Task: estimate the DFT (PBEsol) result for SnEuN<sub>2</sub> [P3m1, trigonal] (+1.6% isotropic strain within the (0001) plane) (remark: doubtful: the average over energy may be far from the value at the Fermi level itself, and can even change the other way).
Answer: density of states within about 0.2 eV of the Fermi energy 1.095 states/eV per atom

Q: What does DFT (r2SCAN) give for Ru<sub>3</sub>ZrC [Pm-3m, cubic] (P = 2 GPa)?
A: The density of states within about 0.2 eV of the Fermi energy is 0.284 states/eV per atom.

Q: What does rev-vdW-DF2 give for Nb<sub>2</sub>S<sub>2</sub>SeTe [P3m1, trigonal]?
A: The density of states within about 0.2 eV of the Fermi energy is 1.022 states/eV per atom.

Q: What does DFT (PBEsol) give for WZrGe<sub>2</sub>Si<sub>2</sub> [C2, monoclinic] (with the lattice vectors of TiWGe<sub>2</sub>Si<sub>2</sub>)?
A: The density of states within about 0.2 eV of the Fermi energy is 0.352 states/eV per atom.